Calculated properties

Calculations on As_Se (next to 2 Ta and 1 Zr) in triclinic TaZr2Se6 (space group P-1, no. 2) (on 1 of 24 sublattice sites) with HSE06+D3(BJ) yield an electronic DOS in a window of about ±0.4 eV centered on the Fermi energy of 0.243 states/eV per atom.